With HISS, we obtain for an O vacancy with added N near the interface of amorphous SiO2 on amorphous InGaZnO4 (3.3 Å into the amorphous InGaZnO4 from interface 1) (remark: one site in one model; the glass itself may hold the carrier; the passivant doesn't stay bonded at the defect; includes a wider rearrangement of the stack; an unsure charge correction; its depth differs with its charge; the same calculation in HSE06 missed its lab check) an Et − Ev (+4/+1), a-InGaZnO4 of 2.59 eV. Calculations on V_O near the a-Al2O3/a-InGaZnO4 interface (0.2 Å deep in a-InGaZnO4, measured from interface 1) with TASK (remark: one site in one model; a metastable level in HSE06; the same calculation in HSE06 missed its lab check) yield an Et − Ev (+1/0), a-InGaZnO4 of 1.31 eV. With TASK, we obtain for oxygen interstitial near the heterointerface of an amorphous HfO2 film on amorphous InGaZnO4 (distance to interface 1 = 3.9 Å, in a-HfO2, local coordination 3 Hf + 1 O at q = +2, 3 Hf at q = -2) (remark: one site in one model; one charge is only metastable; the glass itself may hold the carrier; not converged with the cell's size; the same calculation in HSE06 missed its lab check) an Et − Ev (+2/+1), a-InGaZnO4 of -0.10 eV.